Calculated properties

Calculations on the ligand redistribution VCl4(g) + SiH(CH3)3(g) → VHCl3(g) + SiCl(CH3)3(g) with ωB97X-D3(BJ) yield an entropy of reaction at 298 K and 1 bar of 27.5 J/(mol K) and a reaction zero-point energy change ΔE_ZPE of -4.2 kJ mol⁻¹. Calculations on an O atom (bonded to 1 In, 1 Ga and 1 Zn; 3.91 Å from the defect) at an O vacancy with one H 4.8 Å away (charge -1; as H on metal; the missing O was bonded to 1 In and 2 Zn; the metals nearest to the vacant site are In at 1.4 Å, Zn at 2.0 Å, Zn at 2.5 Å, Zn at 3.1 Å and Zn at 3.3 Å) in non-crystalline In–Ga–Zn oxide with [In]:[Ga]:[Zn] = 1:1:2 with r²SCAN (remark: not checked against measurements; a learned potential made the glass; metals trap two of the electrons, and in HSE06 such forms are almost never as stable as charge +1; without the cell's charged background, about 0.2 eV higher per unit of positive charge; with the core hole its sign may differ) yield an initial-state oxygen 1s core-electron binding energy minus its mean value in the film without defects of 0.05 eV and an initial-state O 1s core-level shift (CLS) from the same atom's binding energy in the pristine structure of -0.04 eV. Calculations on the reaction HfCpCl* → HfCl* + (Cp)* on Si-terminated HfSi(210) (axes b < c < a) with r2SCAN+rVV10//rev-vdW-DF2 (remark: this method puts whole depositions too far uphill) yield a ΔE_rxn (species adsorbed separately) of 1.76 eV. With PBEsol on r2SCAN geometries, we obtain for Pt on C's site in Ta2AlC (P63/mmc) (remark: not checked against measurements) a solution energy of Pt relative to bulk Pt and diamond of 6.87 eV. Calculations on the band of the antisymmetric N-H stretch of weakly hydrogen-bonded NH2 bonded to Hf and Si (the lower in wavenumber of 2 such; one mode per cell) at the reacting site before the step N-HfCl(NH2)2* + NH3 → N-Hf(NH2)3* + HCl (earlier: HfCl4 binds at N-H and loses Cl as HCl, then NH3 replaces the grafted group's Cl with NH2, releasing HCl (twice)) on (0001)-oriented β-Si3N4 with 6.0 NH2 and 6.0 NH surface species per nm² (simulation cell of 1.5 nm²) with GGA-PBEsol (remark: such values missed their lab check in r2SCAN+rVV10) yield a harmonic wavenumber of 3403 cm⁻¹. Calculations on Mo incorporated on the Zn sublattice in zinc monoxide (Q = +3, S = 1/2, point group ~Cs) with HSE yield a spin population summed over all Mo atoms of 0.79 electrons, a spin population summed over all O atoms of 0.18 electrons and a spin population summed over all Zn atoms of 0.03 electrons. With r2SCAN on r2SCAN+rVV10 geometries, we obtain for an unsupported 5-cation-layer (111) slab cleaved from ferroelectric o-Hf0.5Zr0.5O2 (Pca21) (P ∥ c, alternating Hf/Zr planes, 4 H2O(ads) per face and 1 H⁺ moved (P+ face → P− face) per 45 Å²) (remark: not checked against measurements; some molecules are loosely bound and turn easily; sensitive to the arrangement of H) an electron potential energy in vacuum outside the positive polar surface minus that outside the negative one of 1.00 eV. Calculations on the C-H pair (interstitial C and interstitial H) in Rh (Fm-3m) (108-site supercell, 2.77 Å apart, sharing 2 host neighbours, C beside 6 Rh, H beside 6 Rh) with PBEsol on rescaled r2SCAN geometries (remark: not checked against measurements) yield a pair binding energy (positive when binding is favorable) of -0.023 eV. With PBEsol on r2SCAN+rVV10 geometries, we obtain for a free-standing (101) film of 6 cation layers cut from tetragonal (P42/nmc) Hf0.5Zr0.5O2 (indexed on a 3.6 × 3.6 × 5.2 Å cell, Hf and Zr in alternate planes, with 2 H2O taken up on each face, doped with 1 Ti for Hf per 45 Å² cell, dopants in the outermost cation layer at the face with the higher vacuum level before doping) (remark: not checked against measurements) a dissolution energy of rutile TiO2 with displaced host cations forming monoclinic HfO2 of -0.048 eV per Ti. Calculations on Sc incorporated on the Si sublattice neighboring F incorporated on the C sublattice in 4H-carborundum (4H polytype, charge +1, spin 1/2, on the hexagonal site of C and the quasi-cubic site of Si, about Cs symmetry, nucleus: Si with 3 C at 1.85 to 1.86 Å, with the most spin) with HSE (remark: the isotropic part lacks core polarization) yield a ²⁹Si principal hyperfine coupling constant (smallest in magnitude) of -137 MHz, a middle principal silicon-29 HFC value by magnitude of -139 MHz and a silicon-29 hyperfine interaction along the principal axis of strongest coupling of -316 MHz. With PBEsol on HSE06 geometries, we obtain for Ca incorporated on the Sn sublattice in rutile tin(IV) oxide (P42/mnm, #136) (charge +1, spin 3/2, about Cs symmetry, nucleus: Sn with 6 O at 1.98 to 2.13 Å, 2.13 Å from the atom with the most spin) (remark: the ground state is unsure; not a gapped ground state in this method) a spin-up minus spin-down electron count in the atom's Voronoi cell of -0.006 electrons. With rev-vdW-DF2, we obtain for one iridium atom incorporated on the tungsten sublattice of tetragonal WSi2 at 3.1 Å below the silicon-terminated (112) face (remark: this method missed its lab check on pure metals) a ΔE_sub (Ir from Ir(s), W to W(s)) of -0.17 eV and an E_seg (vs. equivalent site 5.1 Å deep, negative when this site is preferred) of -0.26 eV. Calculations on a neutral Al vacancy in tetragonal Al3Ru2 (I4/mmm, #139) (chemical-potential range limited by precipitation of the pure elements or by vacancies forming spontaneously, without other compounds as competing phases) with r²SCAN (remark: not checked against measurements) yield a formation energy under Ru-rich conditions of 2.00 eV and a formation energy under Al-rich conditions of 3.28 eV. Calculations on H_i close to the Ge(111)–GeO2 boundary (amorphous GeO2 layer, 1.5 Å away from interface 1, bonded to 1 oxygen atom(s) when the charge is +1 and 1 when it is -1) with r²SCAN (remark: one site in one model; one charge is only metastable; the H stays a proton, with its electrons on the stack's own atoms; the same calculation in HSE06 missed its lab check) yield a thermodynamic transition level ε(+1/0) relative to the Ge valence band maximum of 0.37 eV and a thermodynamic transition level ε(0/-1) relative to the Ge valence band maximum of 0.40 eV. With HSE, we obtain for Al on Si's site next to Al on Si's site in Si2N2O (Cmc21) (charge 0, spin 1, about C1 symmetry, nucleus: N with 1 Si at 1.73 Å and 2 Al at 1.86 to 1.87 Å, with the most spin) a ¹⁴N A-tensor eigenvalue of smallest magnitude of -6.87 MHz, a ¹⁴N principal hyperfine coupling constant (middle by magnitude) of -7.52 MHz, a ¹⁴N HFC tensor principal value of greatest magnitude of 49.7 MHz and a core contribution to A_iso(¹⁴N) of -18.9 MHz. Calculations on Si on Al's site next to interstitial H in theta-Al2O3 (C2/m) (charge +1, spin 1/2, on the Al site with 4 O at a mean 1.77 Å, about C1 symmetry, nucleus: Si with 4 O at 1.66 to 1.70 Å, part of the defect, 1.92 Å from the atom with the most spin) with PBEsol on HSE06 geometries (remark: this charge is never the stable one) yield a spin-up minus spin-down electron count in the atom's Voronoi cell of 0.056 electrons. Calculations on a-SiO2 (low density) containing one interstitial Ni atom (charge state q = 0, lowest-energy site per supercell, averaged over supercells) with r2SCAN+rVV10 on r2SCAN geometries (remark: not checked against measurements; the glass is a bond-switching model) yield a formation energy in the Ni-rich limit (bulk Ni reference) of 3.17 eV and an incorporation energy relative to an isolated Ni atom of -1.68 eV. Calculations on the aqueous cleavage of the Si-O bond of Si(OH)3-OB(OH)2 (a cluster model of borosilicate glass) by HF with HCl (extra explicit H2O: 3, etchant: 1 mol/L, preassociated, mechanism: associative) with r2SCAN-D4/SMD//B3LYP-D4 (remark: this method missed its lab check) yield a maximum Gibbs energy rise from the reactants or any minimum to a later transition state at 25 °C of 47.2 kJ mol⁻¹ and a log10(k_Eyring/s⁻¹) per bond at 25 °C with 1 mol/L pre-associated etchant of 4.5. With r2SCAN molecular dynamics, we obtain for a recoiling Ga atom in GaN (P63mc) (wurtzite structure, bonded to 4 N, 192-atom cell at 0 K, kicked along [-0.73 1 -0.27 -0.28], 43° from pointing at a bonded neighbour, on a line that passes 1.0 Å from the N atom 3.6 Å ahead) (remark: not checked against measurements; the damage is inferred, as a replacement chain ran right across the periodic cell) a displacement threshold energy Ed for creating a stable defect of any kind of 59.0 eV and a threshold displacement energy for Frenkel pair formation (not necessarily involving the struck atom) of 59.0 eV. With r2SCAN+rVV10, we obtain for the reaction O-SnBr3* + H2O → O-SnBr2(OH)* + HBr (co-reactant's ligand exchange; following O-H* + SnBr4 → O-SnBr3* + HBr; the grafted Sn is bonded to three O of the surface) on amorphous InGaZnO4 with 6.9 OH per nm² (1.16 nm² cell) (remark: one patch of a glass that a learned potential made) a change in the pre-reaction adsorption energy on including ZPE of 0.10 eV. With r²SCAN, we obtain for an isolated 1.32 nm thick (100) slab of cubic tantalum(III) nitride (Fm-3m, #225) (6 atomic layers thick, [011] transport at 300 K, states projected onto atom-centered spheres) a layer-resolved ballistic conductance fraction (layer 1 from the top, mixed Ta–N plane) of 17.8 %, a layer-resolved ballistic conductance fraction (layer 2 from the top, mixed Ta–N plane) of 18.2 %, a layer-resolved ballistic conductance fraction (layer 3 from the top, mixed Ta–N plane) of 14.1 %, a layer-resolved ballistic conductance fraction (layer 4 from the top, mixed Ta–N plane) of 14.1 %, a layer-resolved ballistic conductance fraction (layer 5 from the top, mixed Ta–N plane) of 18.1 % and a layer-resolved ballistic conductance fraction (layer 6 from the top, mixed Ta–N plane) of 17.7 %. With PW6B95-D3(BJ)//ωB97X-D3(BJ), we obtain for the gas-phase oxidative addition Rh(C2H4)2(acac) + SiH2Cl2 → Rh(SiH2Cl)(C2H4)2(acac)Cl (acac: acetylacetonate) (remark: the same calculation in ωB97M-V missed its lab check on activation energies; part of the path wasn't followed, so the barrier may be higher) an enthalpy barrier at 298 K with respect to the free reactants on the singlet potential energy surface of 62.7 kJ mol⁻¹. Calculations on an isolated 3 nm thick (010) slab of orthorhombic nickel monosilicide (Pnma, #62) (18 atomic layers thick, top surface covered by an ordered nitrogen overlayer at 3.5 atoms nm⁻², T = 300 K, current ∥ [100]) with r²SCAN (remark: not checked against measurements) yield a ballistic electrical conductance per unit transverse length of 20.3 G₀/nm, a ballistic electrical conductance divided by cross-section area of 0.524 ×10¹⁵ S/m², a ballistic conductance per unit area normalised by its bulk value of 0.809, a conductivity ratio σ/σ_bulk assuming equal, constant relaxation times of 0.646 and a ballistic conductance relative to the clean film along the same crystal direction of 0.907. Calculations on an In atom (bonded to 5 O; 2.58 Å from the defect) at interstitial H (charge +1; as a hydroxyl; nearest metals In at 2.4 Å, Ga at 2.4 Å, Ga at 2.5 Å, In at 2.6 Å and In at 3.8 Å) in In-Ga-O in the amorphous phase (In:Ga at. ratio 1:1) with HSE06 on r2SCAN geometries (remark: such values missed their lab check, which had only other elements; a learned potential made the glass) yield a ¹¹⁵In nuclear quadrupole coupling constant (C_Q) of 190 MHz.